DFT (r2SCAN) predicts that MoCr2B4 (Immm) has a cell volume per atom of 9 A^3/atom.

r2SCAN+U predicts that Ba4Pu3O10 (C2/m) has a cell volume per atom of 18 A^3/atom.

r2SCAN+U+rVV10 predicts that Rb2ZnMnCl6 (Fm-3m) has a cell volume per atom of 24 A^3/atom.

DFT (r2SCAN) gives Ba2Ni5Sn4 (C2/m) a cell volume per atom of 22 A^3/atom.